DFT results

Within DFT (r2SCAN), Cr₂FH (P4̄m2) (under 3 GPa) (remark: not the ground state) is found to have a theoretical band gap of 0.00 eV. Al3P2As (Pmm2) was studied in DFT (LDA), where its hole mass (harmonic mean over directions) equals 0.410 m_e.